Q: What does r2SCAN meta-GGA give for rhombohedral KNaMg₂F₆ in R3?
A: The magnetic moment is 0.00 μB/atom.

Task: estimate the r2SCAN+rVV10 result for PtZnSn in F-43m.
Answer: magnetic moment 0.00 μB/atom

Task: estimate the r2SCAN+rVV10 result for trigonal AcAlI in P3̄m1 (remark: the magnetic order is undecided).
Answer: magnetic moment 0.07 μB/atom

Q: What does vdW-DF-cx give for SnSe in P21/m?
A: The magnetic moment is 0.00 μB/atom.

Q: What does r2SCAN meta-GGA give for hexagonal Li₂MgSi in P6₃/mmc?
A: The magnetic moment is 0.00 μB/atom.

Q: What does r2SCAN+rVV10 give for monoclinic CrTi₂Te₄ in C2/m?
A: The magnetic moment is 0.86 μB/atom.

Q: What does r2SCAN meta-GGA give for Sc2RhBi in Fm-3m?
A: The magnetic moment is 0.00 μB/atom.

Task: estimate the r2SCAN+D4 result for monoclinic SiAsCl₂ in C2/m.
Answer: magnetic moment 0.00 μB/atom